Simulation summary

## bare Co(0001) surface relative to amorphous SiO2 with 4.1 OH nm⁻², initial uptake of tricarbonyl(trimethylenemethane)ruthenium after the inhibitor acetylacetone (enol) (100 Pa; a full layer wherever it stays), at 10 Pa precursor
transition-state theory on rev-vdW-DF2//r²SCAN+rVV10 (no better than guessing on published processes) results
remark: this method missed its lab check on sticking probabilities; first steps on ideal surfaces, not a film's selectivity; one patch of a glass that a learned potential made; the limits are for a further step that takes 1 s or no time; the reference surface relaxed to a lower form; the slab has a lower form; this approach missed its lab check on selectivity; uptake on Co(0001) is rough
lower limit of log10 of the uptake rate on Co(0001) over that on SiO2 (250 °C): -10.8
lower limit of log10 of the uptake rate on Co(0001) over that on SiO2 (350 °C): -9.5
upper limit of log10 of the uptake rate on Co(0001) over that on SiO2 (250 °C): -8.4
upper limit of log10 of the uptake rate on Co(0001) over that on SiO2 (350 °C): -5.5